Calculated properties

crystal & space group & system & method & closest phosphorus–nitrogen distance, charge state -2 [Å] & P displacement from the ideal lattice site, charge state -2 [Å] \\
\hline
ordered Ga0.125Al0.875N & Cm & P_Ga, chemically ordered alloy & DFT (r2SCAN) & 1.82 & 0.60 \\